bare Cu(111) versus bare amorphous Al2O3, initial uptake of HfCl4 after the inhibitor (dimethylamino)trimethylsilane (100 Pa; a full layer wherever it stays), precursor at 10 Pa; transition-state theory on rev-vdW-DF2//r²SCAN+rVV10 (no better than guessing on published processes) (remark: this method missed its lab check on sticking probabilities; first steps on ideal surfaces, not a film's selectivity; one patch of a glass that a learned potential made; the limits are for a further step that takes 1 s or no time; this approach missed its lab check on selectivity; uptake on bare Al2O3 may be too high); lower limit of log10 of the uptake rate on Cu(111) over that on bare Al2O3 (150 °C): -8.8; lower limit of log10 of the uptake rate on Cu(111) over that on bare Al2O3 (250 °C): -10.2; lower limit of log10 of the uptake rate on Cu(111) over that on bare Al2O3 (350 °C): -11.1; upper limit of log10 of the uptake rate on Cu(111) over that on bare Al2O3 (150 °C): 0.0; upper limit of log10 of the uptake rate on Cu(111) over that on bare Al2O3 (250 °C): 0.0; upper limit of log10 of the uptake rate on Cu(111) over that on bare Al2O3 (350 °C): 6.0
dissociation of adsorbed SiClF into SiF* and Cl* on Si-terminated TaSi₂(101̄2); r²SCAN+rVV10//rev-vdW-DF2 (remark: not checked against measurements); ΔE_rxn (species adsorbed separately): -0.71 eV
the gas-phase reaction Rh(acac)(C4H6) → Rh(acac) + butadiene, C4H6: butadiene, acac: acetylacetonato; a collision-limit estimate on PBE0-D3(BJ) (remark: not checked against measurements; a ground state's spin is unsure); log10 of an upper bound on the high-pressure rate constant in s⁻¹ at 200 °C: -13.6; log10 of an upper bound on the high-pressure rate constant in s⁻¹ at 300 °C: -7.7; log10 of an upper bound on the high-pressure rate constant in s⁻¹ at 400 °C: -3.6
the gas-phase dissociative electron attachment e⁻ + AsH(tBu) → As(tBu) + H⁻; PBE0-D3(BJ)//ωB97X-D3(BJ) (remark: not checked against measurements); thermochemical onset at 0 K: 2.27 eV
diamond cubic Si in Fd3̄m, cubic, complex of a substitutional Ge atom and the F interstitial, charge +1, atom: F with 2 Si at 1.75 Å, part of the defect; HSE06 ΔSCF on r²SCAN geometries (remark: such values missed their lab check, which had only other elements; one k-point can split like atoms by about 0.3 eV); F 1s binding energy minus that of interstitial fluorine in charge state +1: 0.01 eV
isolated system of one neutral lithium atom and one neutral xenon atom, lowest electronic state found, spin-unrestricted; scalar-relativistic PBE0 (remark: unlike r2SCAN's); Nα − Nβ at R = 0.1 Å: 1
first intermediate in the aqueous cleavage of the Si-O bond of SiF3-OSiH3 (a cluster model of SiO2) by HF with H3O⁺, 3 further explicit waters, etchant at 1 mol/L, its parts already together, associative path; at this point: adduct; B3LYP-D4/C-PCM; Si–O distance to the leaving group: 1.673 Å
wurtzite-phase AlN(0001) capacitor with SrO-terminated SrVO₃(001) top and bottom electrodes shorted together, 8 cation planes thick, cubic perovskite SrVO3 strained to fit the film, single domain; RPBE on r²SCAN+rVV10 geometries (remark: not checked against measurements; an electrode reconstructed; an interface reacted; sensitive to spin; a band edge is near the Fermi level in r2SCAN+rVV10, so carriers may spill into the film); internal electric field along the film normal (positive along the polarization): -23.8 MV/cm
dissociation of H from adsorbed AlH₂(N(CH₃)₃), leaving AlH(N(CH₃)₃)* with H* also adsorbed, on the Al/Sc-terminated (111) facet of Al₃Sc; optB88-vdW//rev-vdW-DF2 (remark: this method puts whole depositions too far uphill); ΔE_rxn (species adsorbed separately): 0.01 eV
4H-SiC in P6₃mc, hexagonal, substitutional Cr on the C site, 4H polytype, quasi-cubic (k) C site, charge +1, 3 unpaired electrons, Cr relaxed off the site, like an interstitial beside a vacancy, no free-carrier scattering, averaged over directions; HSE06 (partly with r²SCAN force constants) + T-matrix and Boltzmann transport (remark: the same calculation in r2SCAN missed its lab check on dopants that give free carriers; the defect's scattering is probably a little low; leaves out scattering by the defect's spin or reorientation; from a small supercell, whose images affect the defect strongly); defect concentration for a 10% reduction in lattice thermal conductivity at 300 K: 1.7e+18 cm^-3; defect concentration for a 50% reduction in lattice thermal conductivity at 300 K: 3.2e+19 cm^-3
single Pd adatom on suspended graphene with a 555-777 divacancy (3 pentagons, 3 heptagons); rev-vdW-DF2 on r²SCAN+rVV10 geometries (remark: the same calculation in r2SCAN+rVV10 missed its lab check); E_ads at the most favorable site, referenced to the isolated atom, positive for binding: 1.99 eV; transition-state energy for penetration relative to the free atom: 2.79 eV; ΔE at the most stable site, relative to an adatom on the defect-free sheet: -0.68 eV; ΔETS for passing through the sheet (ref. adatom on pristine sheet): 4.09 eV
the gas-phase reaction Mo(OEt)5 → Mo(OEt)4 + OEt; a collision-limit estimate on ωB97M-V//PBE0-D3(BJ) (remark: not checked against measurements); log10 of an upper bound on the high-pressure rate constant in s⁻¹ at 200 °C: -11.1; log10 of an upper bound on the high-pressure rate constant in s⁻¹ at 300 °C: -5.5; log10 of an upper bound on the high-pressure rate constant in s⁻¹ at 400 °C: -1.5